DFT results

Si(100)-(2×1) with coadsorbed OH and H (one pair per dimer, all OH along one edge of the dimer row), gain peak (mostly the bend of OH bonded to Si) in the infrared difference spectrum (after less before, reacting groups only, field normal to the surface, 20 cm-1 line width) of the step O-H* + Hf(NEtMe)4 → O-Hf(NEtMe)3* + HNEtMe, supercell cross-section 1.2 nm²; r2SCAN+rVV10 (remark: the product may have lower forms); harm. freq.: 1091 1/cm
a-SiO2 with 4.1 surface OH sites per nm², band of the Si-O stretch of OH bonded to Si (mixed with the motion of the slab's own bonds; one mode per cell) at the reacting site after the step O-H* + SiPh(OMe)3 → O-SiPh(OMe)2* + MeOH, supercell cross-section 1.5 nm²; rev-vdW-DF2 (remark: such values missed their lab check in r2SCAN+rVV10; one small patch, and a learned potential made the glass; the product may have lower forms); harm. freq.: 938 1/cm